| Crystal | Symmetry | Case | Functional | Remark | Calculated band gap [eV] | experiment |
|---|---|---|---|---|---|---|
| MnCoAl2 | P4/mmm | - | LDA | - | 0.00 | - |
| B3SbAs2 | Imm2 | (010) face, 5.2 Å film | r²SCAN | - | 0.00 | - |
| cubic diamond (carbon) | - | (111) face, 14.4 Å film, hydrogen-capped | PBE+D4 | doubtful | 4.68 | bulk C (diamond, Fd-3m): band gap 5.5 eV (300 K) |
| AsGaSe2Te | Cm | 2D sheet, 1 layer | LAK | doubtful: so small a gap may close between the k-points | 0.02 | - |